First-principles data

Q: What does DFT (r2SCAN) give for silver copper fluoride (AgCuF₆) (P312, No. 149) (under +1.2% shear between [112̄0] and [11̄00])?
A: The softest optical mode frequency at q = 0 (negative if unstable) is 137.2 1/cm.

Q: What does DFT-PBEsol give for Y2ScInN4 (I4/mmm)?
A: The CBM effective mass is 0.14 m0.